compound; space group; system; functional; result
Zr8C3O2; C2/m; -; phonons alone in r²SCAN, at 300 K; "electronic mean free path ℓ at T = 300 K from r²SCAN, with any spin–orbit coupling correction included 2.9 nm; ρ_ph(300 K) 91.08 μΩ cm"
Magnéli phase V4O7; -; element: V; PBEsol+U+V (U and V by linear response); maximum local magnetic moment (PBEsol+U+V) 1.49 Bohr magnetons